Simulation summary

IrPtRu₂Ni₄Si₄ (space group I4mm) | rev-vdW-DF2 | DOS within ~0.4 eV of E_F 0.856 states/eV per atom | spin polarisation near the Fermi level -3.25 % | largest atomic spin magnetic moment 0.254 μB